tetragonal Au7Mg (I4/mmm) by r2SCAN => occupation n_5d per Au atom 9.8, centre of gravity of the occupied Au 5d states with respect to the Fermi energy -4.47 eV